Q: What does hybrid DFT (HSE06) give for Sr₂MnO₃Cl in P4/nmm?
A: The net moment is 0.57 μB/atom.

Task: estimate the r²SCAN+D3(BJ) result for a sheet of HgBr2 in P-3m1 (4 layers).
Answer: cleavage energy 0.21 J/m2

Q: What does hybrid DFT (HSE06) give for a neutral Se-on-Sb antisite defect (site 2 of 2) in Ge₃Sb₂Se₂Te₄ in Cm (33-atom cell)?
A: The calculated gap between filled and empty levels is 0.000 eV.

Q: What does DFT-PBEsol give for the (1 0 0) surface of Mg₂LaPt₂ intermetallic in I4/mmm (4.1 Å film)?
A: The surface energy is 1.14 J/m2.

Task: estimate the r²SCAN+SOC result for the lithium gold phosphide LiAuP₂ in C2/m (remark: doubtful: it includes the strain energy of another functional's geometry).
Answer: energy of formation -0.39 eV/atom

Q: What does hybrid DFT (HSE06) give for CaPtZn3 in Cmcm?
A: The density of states within about 0.2 eV of the Fermi level is 0.292 states/eV per atom.

Q: What does rMS-RPBEl give for Ta substituting for W (site 1 of 2) in W2Ru3Ir3 in P-6m2 (1 in 6)?
A: The density of states within about 0.4 eV of the Fermi level is 0.618 states/eV per atom.

Q: What does r²SCAN+SOC give for a substitutional Sn impurity at the In site in Mg₂Rh₃In intermetallic in P4/mmm (1 in 4)?
A: The density of states within about 0.4 eV of the Fermi level is 0.401 states/eV per atom.

Q: What does rMS-RPBEl give for the (100) surface of MgAg3ZnGa in P21/m (14.8 Å film) (remark: doubtful)?
A: The density of states within about 0.2 eV of the Fermi level is 0.363 states/eV per atom.

Task: estimate the DFT (r2SCAN) result for Lu4SnGe3O14 in R-3m.
Answer: hole mass (harmonic mean over directions) 1.543 m_e, median energy of the optical transitions 10.14 eV and energy of mixing from Lu2Sn2O7 and Lu2Ge2O7 in the Fd-3m structure 3.236 meV/atom

Task: estimate the BLYP result for the (110) surface of Mg8Pt2Bi3 in Cmmm (15.3 Å film) (remark: doubtful: it includes the strain energy of another functional's geometry).
Answer: surface energy 0.47 J/m2

Q: What does DFT (r2SCAN) give for Ti₄InN₂Se in Amm2?
A: The lattice constant a is 12.60 Å, the lattice constant b is 3.182 Å, the lattice constant c is 5.511 Å, the density is 6.212 g/cm³, the mean distance to the nearest neighbour is 2.281 Å and the mean distance from Se to its 6 nearest neighbours is 2.602 Å.

Q: What does r²SCAN+SOC give for the (0 0 1) surface of Ti₅NbRu₆ intermetallic in Immm (19.5 Å film) (remark: doubtful: it includes the strain energy of another functional's geometry)?
A: The surface energy is 2.66 J/m2.

Q: What does vdW-DF-cx give for a substitutional Sb impurity at the Ti site in titanium aluminum carbide Ti₃AlC in C2/m (1 in 21) (remark: doubtful: it includes the strain energy of another functional's geometry)?
A: The substitution energy is 4.08 eV.

Q: What does vdW-DF-C09 give for Co₂NiCu intermetallic in P3m1?
A: The net moment is 0.91 μB/atom.

Q: What does DFT (r2SCAN) give for the vanadium palladium carbide V₂Pd₂C in R3̄m?
A: The density of states within about 0.4 eV of the Fermi level is 0.857 states/eV per atom.

Task: estimate the BEEF-vdW result for the (1 1 0) surface of ordered In₀.₅Ga₀.₅Bi in I4̄2d (6.9 Å film) (remark: doubtful: it includes the strain energy of another functional's geometry).
Answer: surface energy 0.30 J/m2

Task: estimate the MN12-SX result for a substitutional S impurity at the C site (next to 2 Ge and 2 Si) in ordered Ge₁.₅Si₃.₅C in Cm (1 in 6).
Answer: density of states within about 0.4 eV of the Fermi level 0.094 states/eV per atom

Q: What does HISS give for the (0001) surface of MgCu₂Zn₄ intermetallic in R3̄m (12.4 Å film)?
A: The work function is 3.88 eV.

Q: What does EAM (force field) give for Co2PdNi5 in R3m?
A: The elastic constant C44 is 59.42 GPa, the Poisson's ratio (Hill average) is 0.325, the longitudinal speed of sound in a polycrystal is 5.346 km/s, the transverse speed of sound in a polycrystal is 2.722 km/s and the elastic Debye temperature is 401.4 K.

Task: estimate the hybrid DFT (HSE06) result for the (1 0 0) surface of strontium copper manganese germanide SrCuMnGe₂ in I4̄m2 (8.4 Å film).
Answer: calculated band gap 0.00 eV

Task: estimate the hybrid DFT (HSE06) result for a neutral Tl-on-Na antisite defect in francium sodium thallium chloride Fr₂NaTlCl₆ in Fm3̄m (40-atom cell, from the pure elements) (remark: doubtful: it includes the strain energy of another functional's geometry).
Answer: defect formation energy 2.00 eV

Task: estimate the r²SCAN+SOC result for a substitutional Ga impurity at the In site (site 3 of 6) in In₆AsSb₅ in P1 (1 in 18) (remark: doubtful: it includes the strain energy of another functional's geometry).
Answer: substitution energy 0.03 eV

Q: What does PET-MAD-S 1.6 (machine-learned potential) give for the (112̄0) surface of Sc₄SnC₂Se in P6̄m2 (8.5 Å film)?
A: The surface energy is 1.57 J/m2.

Q: What does hybrid DFT (HSE06) give for the (110) surface of Si4C in I41/amd (9.9 Å film)?
A: The work function is 4.51 eV.

Q: What does DFT-PBEsol give for F substituting for Cl (1-fold site) in Rb2PdHg2Cl8 in C2/m (1 in 16)?
A: The substitution energy is -1.02 eV.

Task: estimate the hybrid DFT (HSE06) result for the (1 0 0) surface of cesium aluminum selenide CsAlSe₂ in C2/c (10.6 Å film).
Answer: calculated band gap 3.08 eV

Q: What does DFT-PBEsol give for a (010)-cut slab of BaAg intermetallic (about 10 Å thick, with Au for the outermost Ag)?
A: The calculated band gap is 0.00 eV.

Q: What does DFT-PBEsol give for the (11-20) surface of Co3AgCu3 in R3m (5.1 Å film)?
A: The density of states within about 0.2 eV of the Fermi level is 0.741 states/eV per atom, the spin polarisation near the Fermi level is -51.48 % and the largest spin moment on one atom is 1.852 μB.

Task: estimate the HSEsol+SOC result for a (001) film of HfNb6Mo2 (about 9 Å thick (on the ordered crystal's own axes), with V for the outermost Nb).
Answer: density of states within about 0.2 eV of the Fermi level 0.791 states/eV per atom

Task: estimate the DFT-PBEsol result for a neutral Mg-site vacancy in Mg₂GeO₄ in Pbam (28-atom cell) (remark: doubtful: this method may have relaxed the cell to another structure than the given one).
Answer: largest spin moment on one atom 0.310 μB

Task: estimate the r²SCAN50 result for MgCd₄BeS₃Te₃ in Cm.
Answer: onset of strong absorption (10 per μm) 5.256 eV, reflectance at 589 nm 13.72 %, refractive index at 589 nm 2.177, extinction coefficient at 589 nm 0.000, refractive index at 193 nm 3.221 and extinction coefficient at 193 nm 0.742